Calculated properties

cyclo[CCHCH(O)CHCH]* + * → cyclo[CCCH(O)CHCH]* + H* over Ru(10-11) by harmonic transition-state theory on optB88-vdW//rev-vdW-DF2 (remark: the same calculation in rev-vdW-DF2 missed its lab check on barriers) → log10 of the forward rate constant in s⁻¹ at 200 °C 4.0, log10 of the forward rate constant in s⁻¹ at 300 °C 5.7, log10 of the forward rate constant in s⁻¹ at 400 °C 6.8, log10 of the reverse rate coefficient in s⁻¹ per surface site at 300 °C, for unit coverages of the reacting species 7.6
monolayer phosphorene (free-standing) containing Ti_P by HSE06 hybrid DFT (remark: such values missed their lab check) → (0/+1) level relative to the valence band maximum -0.30 eV, (0/+1) level's depth below the conduction band minimum 1.89 eV, absolute (+1/0) transition level (vacuum level = 0) -5.75 eV, (-1/0) level relative to the valence band maximum 1.64 eV, (-1/0) level's depth below the conduction band minimum -0.04 eV, absolute (0/-1) transition level (vacuum level = 0) -3.82 eV
gaseous Hf(NHMe)(OMe)3, name: trimethoxo(methylamido)hafnium by r2SCAN-D4//ωB97X-D3(BJ) (remark: not checked against measurements; the ion is at best metastable) → EA (adiabatic) -0.45 eV, VDE (anion) 0.51 eV
amorphous SiOCN with 11 at.% H (Si₄₀O₄₀N₁₈C₁₀H₁₄ model), reaction Si-N + HCl → Si-Cl + H-N of one molecule with one Si-N bond, at one 1.72 Å bond picked as typical, with the attacked Si bonded to 2 O and 2 N, and the leaving N to 3 Si at angles of 122° and 127° to the bond, at the transition state by r2SCAN+rVV10 (remark: the glass is a bond-switching model; the attacked bond doesn't fully break) → imaginary frequency (rest of the glass fixed) 874 cm-1, r(Si_attacked–N_leaving) 1.81 angstrom, separation between the Si under attack and the incoming molecule's Cl 2.85 angstrom, separation between the incoming molecule's Cl and the transferred H 1.64 angstrom, internuclear distance r from the migrating H to the leaving-group N 1.27 angstrom